DFT results

compound, symmetry, functional, remark, result
Pd3RhHf4, "Pm, monoclinic", DFT-r2SCAN, -, C46 0.5 GPa
C7H5F2NO, "P21, monoclinic", r2SCAN+rVV10, -, C11 30.4 GPa; C12 9.6 GPa; C13 9.4 GPa; C22 30.7 GPa; C23 9.8 GPa; C33 16.9 GPa
Zr3VPd12, P4/mmm, DFT-r2SCAN, -, C11 272 GPa; C12 139 GPa; C13 139 GPa; C33 269 GPa; C44 106 GPa; C66 107 GPa
Sn3GaIr2Ca2, "Cm, monoclinic", DFT-r2SCAN, -, C46 2.1 GPa
ZnCdS2, "P3m1, trigonal", DFT-r2SCAN, -, C11 95.1 GPa; C12 50.9 GPa; C13 45.6 GPa; C33 127 GPa; C44 19.6 GPa; C14 0.4 GPa
BaCu(PO4)F, P212121, DFT-r2SCAN, -, C11 108 GPa; C12 57.9 GPa; C13 64.6 GPa; C22 153 GPa; C23 62.5 GPa; C33 143 GPa
Pb3Zr5Se, "P63/mcm, hexagonal", DFT-r2SCAN, -, C11 210 GPa; C12 81.9 GPa; C13 55.1 GPa; C33 191 GPa; C44 58.2 GPa
ZnIr2Te4, Fd-3m, r2SCAN+rVV10, -, C11 131 GPa; C12 63.3 GPa; C44 44.1 GPa
AlV4SiC2, "P-6m2, hexagonal", DFT-r2SCAN, -, C11 342 GPa; C12 95.9 GPa; C13 143 GPa; C33 344 GPa; C44 176 GPa
IrLa3C4, "C2/m, monoclinic", DFT-r2SCAN, -, C44 57.9 GPa; C55 39.8 GPa; C66 10.1 GPa; C15 -38.7 GPa; C25 2.1 GPa; C35 13.1 GPa
Au3CuBa3, "Imm2, orthorhombic", DFT-r2SCAN, -, C44 16.7 GPa; C55 14.1 GPa; C66 21.1 GPa
Ga5RhSr, "P4/mmm, tetragonal", DFT-r2SCAN, -, C11 145 GPa; C12 25.4 GPa; C13 39.2 GPa; C33 125 GPa; C44 48.3 GPa; C66 35.6 GPa
InPt4Mg3, "I4/mmm, tetragonal", DFT-r2SCAN, -, C11 224 GPa; C12 107 GPa; C13 113 GPa; C33 198 GPa; C44 84.1 GPa; C66 94.2 GPa
Sc3YLa, "C2/m, monoclinic", DFT-r2SCAN, -, C44 21.3 GPa; C55 12.4 GPa; C66 18.8 GPa; C15 8.4 GPa; C25 -13.7 GPa; C35 8.8 GPa
ZrSi2, Cmmm, DFT-r2SCAN, -, C11 296 GPa; C12 70.3 GPa; C13 81.6 GPa; C22 188 GPa; C23 75.3 GPa; C33 252 GPa
Co2Ca2Si2C, "C2/m, monoclinic", DFT-r2SCAN, -, C44 60.6 GPa; C55 61.7 GPa; C66 82.0 GPa; C15 -19.7 GPa; C25 0.8 GPa; C35 9.3 GPa
CaTi5O11, Pnma, DFT-r2SCAN, -, C44 70.7 GPa; C55 66.1 GPa; C66 70.0 GPa
InPt2Y2, "P4/mbm, tetragonal", DFT-r2SCAN, -, C11 144 GPa; C12 92.2 GPa; C13 85.8 GPa; C33 144 GPa; C44 47.8 GPa; C66 45.2 GPa
FeHf, "Pm-3m, cubic", DFT-r2SCAN, -, C11 301 GPa; C12 84.9 GPa; C44 71.9 GPa
SrGeSe3, "C2/m, monoclinic", r2SCAN+rVV10, -, C46 0.2 GPa
CuBa2Sb2, "C2/m, monoclinic", r2SCAN+rVV10, -, C44 27.8 GPa; C55 30.3 GPa; C66 19.2 GPa; C15 -5.2 GPa; C25 1.4 GPa; C35 -1.9 GPa
La5C2Cl9, P-1, DFT-r2SCAN, -, C11 80.8 GPa; C12 32.2 GPa; C13 20.8 GPa; C22 78.2 GPa; C23 19.1 GPa; C33 55.1 GPa
α-copper(II) pyroarsenate, -, DFT-r2SCAN, -, C44 63.7 GPa; C55 47.7 GPa; C66 23.9 GPa; C15 7.3 GPa; C25 18.5 GPa; C35 44.3 GPa
hexagonal yttrium disilicide, -, DFT-r2SCAN, elastically unstable, C11 104 GPa; C12 130 GPa; C13 53.5 GPa; C33 141 GPa; C44 52.9 GPa
Ta4NbRu, Cmmm, DFT-r2SCAN, -, C44 88.0 GPa; C55 114 GPa; C66 75.3 GPa
Cu2RhFe, "I-4m2, tetragonal", DFT-r2SCAN, -, C11 237 GPa; C12 150 GPa; C13 169 GPa; C33 242 GPa; C44 104 GPa; C66 109 GPa
Ca2Au2Al3, C2/m, DFT-r2SCAN, -, C46 -1.5 GPa
Zn3Au7, "C2/m, monoclinic", DFT-r2SCAN, -, C46 3.5 GPa
Ga2MgTeO6, "C2/c, monoclinic", DFT-r2SCAN, -, C11 192 GPa; C12 96.2 GPa; C13 81.4 GPa; C22 140 GPa; C23 54.9 GPa; C33 222 GPa
ZnCsBr3, "C2/m, monoclinic", r2SCAN+rVV10, -, C46 1.3 GPa
Nd2LiHO3, "Immm, orthorhombic", DFT-r2SCAN, -, C11 305 GPa; C12 46.8 GPa; C13 89.3 GPa; C22 278 GPa; C23 84.3 GPa; C33 294 GPa
ReCa2LiN4, "P21/m, monoclinic", DFT-r2SCAN, -, C46 -12.0 GPa